formula, case, theory, remark, "difference in vacancy-mediated diffusion activation energy from Ir self-diffusion, taken as barrier difference less vacancy binding energy [eV]"
Ta on Ir's site in amorphous Ir45Ta55, mean over sites, r2SCAN, this method missed its lab check; a learned potential made the glass; some hops end in hardly any well; only 1 site gave a value; sites were chosen for an easy hop of the host's atom, -0.42